Co₃Ga₂ (space group #123) by HSE06 (remark: doubtful: it includes the strain energy of another functional's geometry) → E_form -0.1 eV per atom
CaPd₂PAs (space group #107) by r2SCAN+D3(BJ) → E_form -0.9 eV per atom
Pd₇Ag₂ (space group #162) by HSE06 (remark: doubtful: it includes the strain energy of another functional's geometry) → E_form 0.0 eV per atom
Ta₃Mo (space group #51) by SCAN+rVV10 (remark: doubtful: it includes the strain energy of another functional's geometry) → E_form -0.1 eV per atom
Ba4CuZn (space group P4/mmm) by optB86b-vdW (remark: doubtful: it includes the strain energy of another functional's geometry) → E_form -0.1 eV per atom
SrLa4Ag5 (space group P4/mmm) by PBEsol → E_form -0.2 eV per atom
Ru₂CuAl₃ (space group #65) by BEEF-vdW → E_form -0.6 eV per atom
Al₆SO₂Se₆ (space group #44) by PBEsol → E_form -1.2 eV per atom
Bi₃SeS₃ (space group #11) by rev-vdW-DF2 (remark: doubtful: it includes the strain energy of another functional's geometry) → E_form -0.3 eV per atom
Fr₂SbAs₂ (space group #12) by LAK (remark: doubtful: it includes the strain energy of another functional's geometry) → E_form -0.4 eV per atom
HfTi₂Se (space group #63) by r²SCAN → E_form -0.7 eV per atom
Ba₃Ni₂O₆ (space group #139) by BEEF-vdW (remark: doubtful: it includes the strain energy of another functional's geometry) → E_form -1.9 eV per atom
Ag2Cu7 (space group Immm) by r²SCAN → E_form 0.1 eV per atom
Ta2Ru3 (space group I4/mmm) by r²SCAN → E_form -0.3 eV per atom
HfNb₂IrO₈ (space group #65) by vdW-DF2 (remark: doubtful: it includes the strain energy of another functional's geometry) → E_form -2.7 eV per atom
InAlTe3 (space group Cmc21) by MACE-MPA-0+D3(BJ) (machine-learned potential) → E_form -0.3 eV per atom
TaPt2Ni (space group Pmmn) by HSE06 (remark: doubtful: it includes the strain energy of another functional's geometry) → E_form -0.8 eV per atom
SnZnGe₂O₆ (space group #15) by MACE-MPA-0 (machine-learned potential) → E_form -1.7 eV per atom
CaLaYAg (space group #99) by r2SCAN+D3(BJ)-ATM → E_form -0.1 eV per atom
AgCu₂AlIn₃ (space group #38) by PET-OMat-S (machine-learned potential) → E_form 0.1 eV per atom
Au₆Cu (space group #139) by PET-OMat-S (machine-learned potential) (remark: doubtful: the cells may differ in a second way, such as a distortion that only some of them made, so their differences needn't come from the stated change) → E_form 0.0 eV per atom
YScTi₂V₂Ir₄ (space group #21) by WC (remark: doubtful: it includes the strain energy of another functional's geometry) → E_form -0.6 eV per atom
Co₃PdNi₂ (space group #187) by PET-OMat-S (machine-learned potential) → E_form 0.1 eV per atom
Ca₁₂Sn₂SiGeO₄ (space group #25) by HSE06 → E_form -1.6 eV per atom
Hf₅S₇Se₃ (space group #8), atomically thin sheet, 1 monolayer by r2SCAN+rVV10+SOC (remark: doubtful: it includes the strain energy of another functional's geometry) → E_form -1.7 eV per atom
FeCo₆Ga₅ (space group #65) by PET-OMat-S (machine-learned potential) → E_form -0.2 eV per atom
Y6AuAg5 (space group P2/m) by PBEsol (remark: doubtful: it relaxed to a cell whose proportions differ from the given one's by over 8%) → E_form -0.4 eV per atom
Mg₅AgZn₂ (space group #140) by PBEsol → E_form -0.1 eV per atom
HfZr₂Co₉ (space group #166) by PET-OMat-S (machine-learned potential) → E_form -0.3 eV per atom
RuInI6 (space group C2) by BEEF-vdW (remark: doubtful: it includes the strain energy of another functional's geometry) → E_form -0.5 eV per atom
ScRu₂Bi (space group #225) by r²SCAN → E_form -0.3 eV per atom
Ir₆Rh₆TiAl₃ (space group #42) by HSE06 → E_form -0.6 eV per atom